{"formula": "tetragonal NiCoFe2", "sg": "#123", "xc": "MACE-MPA-0 (machine-learned potential)", "remark": "without LO-TO splitting", "top zone-centre optical mode [cm^-1]": 230}
{"formula": "NiCuIn", "sg": "P3m1", "xc": "PET-OMat-S (machine-learned potential)", "remark": "without LO-TO splitting", "top zone-centre optical mode [cm^-1]": 204}
{"formula": "monoclinic SnHf2S6", "sg": "#12", "xc": "PET-OMAD-S+D3(BJ) (machine-learned potential)", "remark": "without LO-TO splitting", "top zone-centre optical mode [cm^-1]": 338}
{"formula": "monoclinic Al4Cu3", "sg": "#12", "xc": "EAM (force field)", "remark": "doubtful: it relaxed to a cell whose proportions differ from the given one's by over 8%; without LO-TO splitting", "top zone-centre optical mode [cm^-1]": 374}
{"formula": "HfSn2S5Se", "sg": "Cm", "xc": "PET-OMat-S+D3(BJ) (machine-learned potential)", "remark": "without LO-TO splitting", "top zone-centre optical mode [cm^-1]": 326}
{"formula": "trigonal GeSi4C", "sg": "#156", "xc": "PET-MAD-S 1.6 (machine-learned potential)", "remark": "without LO-TO splitting", "top zone-centre optical mode [cm^-1]": 742}
{"formula": "orthorhombic ordered Cs0.5Rb0.5CuO2", "sg": "#38", "xc": "SevenNet-0 (machine-learned potential)", "remark": "without LO-TO splitting", "top zone-centre optical mode [cm^-1]": 585}
{"formula": "orthorhombic PdCdO2", "sg": "#53", "xc": "DFT (PBEsol)", "remark": "without LO-TO splitting", "top zone-centre optical mode [cm^-1]": 597}
{"formula": "monoclinic In6Se5S", "sg": "#8", "xc": "PET-OMat-S+D3(BJ) (machine-learned potential)", "remark": "without LO-TO splitting", "top zone-centre optical mode [cm^-1]": 263}
{"formula": "monoclinic InAgHf4", "sg": "#12", "xc": "PET-OMAD-S (machine-learned potential)", "remark": "without LO-TO splitting", "top zone-centre optical mode [cm^-1]": 167}
{"formula": "monoclinic ordered Cd0.75Zn0.25Se0.5Te0.5", "sg": "#8", "xc": "Stillinger-Weber (force field)", "remark": "without LO-TO splitting", "top zone-centre optical mode [cm^-1]": 296}
{"formula": "trigonal SnCdP2", "sg": "#156", "xc": "DFT (PBEsol)", "remark": "without LO-TO splitting", "top zone-centre optical mode [cm^-1]": 326}